First-principles data

1. diamond-cubic Ge (space group Fd-3m), C on Ge's site next to interstitial H, at the measured lattice, charge 0, spin 1/2, about C3v symmetry, nucleus: Ge with 4 Ge at 2.43 to 2.45 Å, 3.78 Å from the atom with the most spin, mean of 3 alike: hybrid DFT (HSE06) (remark: the isotropic part lacks core polarization) isotropic ⁷³Ge hyperfine constant -16.7 MHz, ⁷³Ge axial hyperfine parameter b (defined by A∥ = a + 2b) -1.68 MHz